Relaxed structures from a DFT study of these cases:
- bis(ethylcyclopentadienyl)ruthenium adsorbed on TiN(111), with a full layer of F in the places of the next N
- the reaction Ru(EtCp)2 → C14H17Ru* + H* (by C-H scission; Ru(EtCp)2 = bis(ethylcyclopentadienyl)ruthenium) on TiN(111), with a full layer of F in the places of the next N

They can include metastable forms and reference structures, such as a clean host or a free molecule. Learned potentials proposed many of the starting structures, and made any amorphous part.

A slab (C14F12H18N36O12RuTi48), relaxed in r2SCAN+rVV10 with the first 48 atoms held:
141
Lattice="10.3475 0 0 -5.1737 8.9612 0 0 0 32.5" pbc="T T F"
O 1.725 0 6
O 6.898 0 6
O -0.862 1.494 6
O 4.312 1.494 6
O 1.725 2.987 6
O 6.898 2.987 6
O -0.862 4.481 6
O 4.312 4.481 6
O -3.449 5.974 6
O 1.725 5.974 6
O -0.862 7.468 6
O 4.312 7.468 6
Ti 3.449 0 6.95
Ti 8.623 0 6.95
Ti 0.862 1.494 6.95
Ti 6.036 1.494 6.95
Ti -1.725 2.987 6.95
Ti 3.449 2.987 6.95
Ti 0.862 4.481 6.95
Ti 6.036 4.481 6.95
Ti -1.725 5.974 6.95
Ti 3.449 5.974 6.95
Ti -4.312 7.468 6.95
Ti 0.862 7.468 6.95
N 0 0 8.169
N 5.174 0 8.169
N 2.587 1.494 8.169
N 7.761 1.494 8.169
N 0 2.987 8.169
N 5.174 2.987 8.169
N -2.587 4.481 8.169
N 2.587 4.481 8.169
N 0 5.974 8.169
N 5.174 5.974 8.169
N -2.587 7.468 8.169
N 2.587 7.468 8.169
Ti 1.725 0 9.389
Ti 6.898 0 9.389
Ti -0.862 1.494 9.389
Ti 4.312 1.494 9.389
Ti 1.725 2.987 9.389
Ti 6.898 2.987 9.389
Ti -0.862 4.481 9.389
Ti 4.312 4.481 9.389
Ti -3.449 5.974 9.389
Ti 1.725 5.974 9.389
Ti -0.862 7.468 9.389
Ti 4.312 7.468 9.389
N 3.452 0 10.621
N 8.623 0.001 10.623
N 0.858 1.494 10.624
N 6.034 1.49 10.617
N -1.725 2.986 10.625
N 3.449 2.989 10.617
N 0.861 4.473 10.619
N 6.038 4.481 10.617
N -1.724 5.978 10.622
N 3.452 5.969 10.619
N -4.311 7.471 10.621
N 0.861 7.465 10.62
Ti 0 -0.001 11.878
Ti 2.581 1.489 11.857
Ti 7.751 1.495 11.861
Ti 0.001 2.988 11.875
Ti 5.186 2.984 11.86
Ti -2.581 4.489 11.87
Ti 2.577 4.485 11.863
Ti 0.003 5.961 11.86
Ti 5.177 5.977 11.861
Ti -2.594 7.474 11.869
Ti 2.594 7.463 11.859
Ti 0.011 8.956 11.865
N 4.312 1.494 13.024
N 6.873 0.025 13.083
N -0.832 1.491 13.121
N 1.736 2.984 13.086
N 6.898 2.975 13.063
N -0.863 4.474 13.078
N 4.307 4.473 13.084
N 1.724 5.961 13.064
N 6.889 5.956 13.086
N -0.877 7.501 13.108
N 4.318 7.466 13.075
N -3.444 8.96 13.077
Ti -4.299 7.463 14.149
Ti 3.41 8.938 14.148
Ti 3.44 0.087 14.217
Ti 0.939 1.48 14.239
Ti 5.965 1.535 14.211
Ti 3.477 2.98 14.161
Ti 8.596 2.996 14.168
Ti 6.043 4.428 14.182
Ti 0.86 4.469 14.166
Ti -1.726 5.965 14.155
Ti 3.436 5.981 14.159
Ti 0.885 7.451 14.151
F 7.742 1.481 15.42
F -0.021 2.983 15.432
F 2.598 4.453 15.425
F -0.002 5.977 15.419
F -2.582 7.488 15.425
F 2.592 7.458 15.449
F 0.023 8.911 15.419
F 5.124 8.928 15.405
F -2.597 4.499 15.454
F 5.179 5.96 15.466
F 2.082 1.348 16.213
H 4.421 2.155 16.727
H 5.316 6.524 17.085
H 0.519 0.931 17.471
H -1.302 7.361 17.513
H 1.364 7.794 17.513
C 1.595 1.02 17.588
H 2.063 0.06 17.789
C 4.537 2.257 17.8
F 5.475 7.003 17.871
H 6.744 2.559 17.996
H 1.613 3.064 18.159
C -0.692 7.571 18.38
C 0.72 7.787 18.378
C 2.018 2.11 18.519
C 5.776 2.482 18.469
C 3.489 2.219 18.776
Ru 4.905 0.604 19.168
H -2.711 5.391 19.288
H 1.505 1.897 19.464
H -3.286 7.8 19.543
C -1.163 7.641 19.732
C 1.133 7.992 19.728
C 5.505 2.585 19.867
C 4.098 2.427 20.055
H 2.143 8.181 20.058
C -2.549 7.348 20.209
C -2.822 5.843 20.276
H 6.234 2.758 20.643
H 6.507 5.647 20.615
C -0.024 7.902 20.559
H 3.574 2.468 20.998
H -2.125 5.348 20.956
H -2.691 7.8 21.195
H -0.047 8.009 21.634

A slab (C14F12H18N36O12RuTi48), relaxed in r2SCAN+rVV10 with the first 48 atoms held:
141
Lattice="10.3475 0 0 -5.1737 8.9612 0 0 0 32.5" pbc="T T F"
O 1.725 0 6
O 6.898 0 6
O -0.862 1.494 6
O 4.312 1.494 6
O 1.725 2.987 6
O 6.898 2.987 6
O -0.862 4.481 6
O 4.312 4.481 6
O -3.449 5.974 6
O 1.725 5.974 6
O -0.862 7.468 6
O 4.312 7.468 6
Ti 3.449 0 6.95
Ti 8.623 0 6.95
Ti 0.862 1.494 6.95
Ti 6.036 1.494 6.95
Ti -1.725 2.987 6.95
Ti 3.449 2.987 6.95
Ti 0.862 4.481 6.95
Ti 6.036 4.481 6.95
Ti -1.725 5.974 6.95
Ti 3.449 5.974 6.95
Ti -4.312 7.468 6.95
Ti 0.862 7.468 6.95
N 0 0 8.17
N 5.174 0 8.17
N 2.587 1.494 8.17
N 7.761 1.494 8.17
N 0 2.987 8.17
N 5.174 2.987 8.17
N -2.587 4.481 8.17
N 2.587 4.481 8.17
N 0 5.974 8.17
N 5.174 5.974 8.17
N -2.587 7.468 8.17
N 2.587 7.468 8.17
Ti 1.725 0 9.389
Ti 6.898 0 9.389
Ti -0.862 1.494 9.389
Ti 4.312 1.494 9.389
Ti 1.725 2.987 9.389
Ti 6.898 2.987 9.389
Ti -0.862 4.481 9.389
Ti 4.312 4.481 9.389
Ti -3.449 5.974 9.389
Ti 1.725 5.974 9.389
Ti -0.862 7.468 9.389
Ti 4.312 7.468 9.389
N 3.449 0 10.621
N 8.623 -0.001 10.619
N 0.862 1.494 10.62
N 6.036 1.493 10.62
N -1.725 2.987 10.621
N 3.449 2.986 10.619
N 0.862 4.48 10.62
N 6.036 4.481 10.62
N -1.724 5.974 10.619
N 3.449 5.974 10.62
N -4.311 7.468 10.62
N 0.862 7.467 10.62
Ti 0 0.002 11.867
Ti 5.174 0.001 11.868
Ti 2.587 1.495 11.87
Ti 7.762 1.494 11.87
Ti 0.001 2.988 11.87
Ti 5.174 2.989 11.868
Ti -2.586 4.482 11.867
Ti 2.588 4.481 11.867
Ti 0 5.976 11.87
Ti 5.174 5.975 11.87
Ti -2.585 7.468 11.869
Ti 2.587 7.47 11.869
N 1.725 0.001 13.078
N 4.31 1.493 13.082
N 9.483 1.493 13.079
N 1.722 2.986 13.082
N 6.898 2.985 13.078
N -0.863 4.48 13.08
N 4.312 4.48 13.077
N -3.45 5.974 13.081
N 1.723 5.974 13.079
N -0.863 7.466 13.08
N 4.31 7.467 13.081
N 1.724 8.959 13.081
Ti 0.856 1.489 14.166
Ti 6.035 1.488 14.164
Ti 3.446 2.99 14.163
Ti 8.621 2.985 14.166
Ti 0.862 4.478 14.168
Ti 6.037 4.476 14.161
Ti -1.726 5.97 14.166
Ti 3.444 5.967 14.162
Ti -4.312 7.47 14.163
Ti 0.858 7.464 14.167
Ti -1.726 8.956 14.165
Ti 3.448 8.959 14.167
F 5.171 0.002 15.42
F 10.345 0 15.421
F 2.583 1.493 15.413
F 7.761 1.498 15.414
F 0 2.987 15.419
F 5.179 2.989 15.411
F 2.587 4.481 15.419
F 7.759 4.481 15.421
F -0.001 5.975 15.421
F 5.18 5.976 15.407
F -2.586 7.464 15.414
F 2.586 7.468 15.416
H 3.832 2.43 17.315
H 3.755 6.116 17.307
H 6.538 2.923 17.682
H 6.483 5.75 17.682
H 6.299 0.415 17.799
H -4.207 8.246 17.803
H 7.967 0.906 18.121
H -2.521 7.826 18.137
C 3.877 2.455 18.391
C 3.799 6.1 18.384
C 6.943 0.958 18.496
C -3.545 7.728 18.503
C 6.478 2.41 18.647
C 6.397 6.258 18.648
H 1.717 2.409 18.985
H 1.639 6.057 18.974
C 5.08 2.496 19.168
C 5.001 6.114 19.163
C 2.757 2.44 19.276
H 7.15 2.944 19.325
H -3.26 5.751 19.329
C 2.678 6.071 19.267
H 6.907 0.435 19.454
H -3.61 8.245 19.462
Ru 3.887 4.281 19.584
C 4.685 2.501 20.546
C 4.605 6.098 20.54
C 3.258 2.468 20.613
C 3.178 6.071 20.605
H 5.361 2.523 21.388
H 5.279 6.109 21.384
H 2.664 2.466 21.514
H 2.582 6.052 21.505
